We ran r²SCAN on Zr₂MgIn in Pmmm and found that its ρ is 6.081 g/cm3, its average nearest-neighbor distance ⟨dNN⟩ is 3.121 Å, its cell parameter a is 3.227 Å, its cell length b is 4.344 Å, its c-axis lattice parameter is 6.264 Å and its mean Mg-site bond distance (CN = 12) is 3.147 Å.